Simulation summary

PBEsol ΔSCF on r2SCAN+rVV10 geometries gives a surface Ga atom (bonded to 4 O, and to S of the adsorbate; 2.4 Å below the adsorbate-free surface's top heavy atom) beside intact adsorbed EtSH on amorphous InGaZnO$_4$ with 6.9 OH groups/nm² (coverage = 0.86/nm2) (remark: its lab check passed, but had no case like this; one small patch, and a learned potential made the glass; the surface is metastable, as it has a lower form) an E$_B$(Ga 2p3/2) − E$_B$(substrate Ga 2p3/2) of 0.46 eV.